Task: estimate the rMS-RPBEl result for Pt$_2$SeS$_3$ (P-3m1) (remark: doubtful: it includes the strain energy of another functional's geometry).
Answer: formation energy referenced to the P-3m1 phases of PtSe$_2$ and PtS$_2$ 0.432 meV atom⁻¹